Task: estimate the DFT (r2SCAN) result for VCoGe (F-43m).
Answer: net magnetization 0.00 μ_B/atom

Q: What does DFT (r2SCAN) give for the Ta-Ru compound Ta3Ru2 (Cmmm) (no spin)?
A: The calculated band gap is 0.00 eV.

Q: What does r²SCAN+U give for the silver cobalt iron oxide Ag2CoFeO4 (R-3m)?
A: The calculated minimum direct band gap is 1.78 eV.

Task: estimate the r²SCAN's bands fitted to HSE06's (with spin-orbit coupling) result for ordered HgAs1.5P0.5 (P21).
Answer: SOC-included HSE06 gap of the input bands 1.10 eV